Within TPSSh, In₄Sb₄SeS₃ (Cm, monoclinic) (remark: doubtful: it includes the strain energy of another functional's geometry) is found to have a formation energy referenced to the Pm phases of InSbSe and InSbS of -1.217 meV/atom.